DFT results

r²SCAN predicts that N on S's site next to Nb on Mo's site in 2H-MoS2 (P63/mmc) (2H polytype, at the measured lattice, charge 0) has an average Bader charge of 2 S atoms 4.0 Å from the defect center of -0.63 e and a net atomic charge from Bader analysis for one Mo atom 4.1 Å from the center of the defect of 1.26 e.
r²SCAN predicts that S trapped at a vacancy of Si in TaSi2 (No. 180) (S next to 5 Ta and 7 Si) has a Bader charge on S of -1.06 e and a S Bader volume of 16.2 Å³.
r2SCAN on r2SCAN+rVV10 geometries predicts that an S atom (in F4S, which has no bond to the surface; bonded to 4 F) of reacted SF6 (split into F4S (with no bond to the surface) and 2 × F (on Si)) on Si(100)-(2×1), with one NH2 and one H on each dimer, and every NH2 on the same side of the row (coverage 0.85 per nm²) (remark: other products may be lower) has a Bader charge on S in the ground state of 2.57 e.
r²SCAN gives S trapped at a vacancy of Ta in TaC (No. 225) (S next to 5 Ta and 6 C, host C displaced off the lattice sites) a Bader charge on S of -1.16 e and a S Bader volume of 16.3 Å³.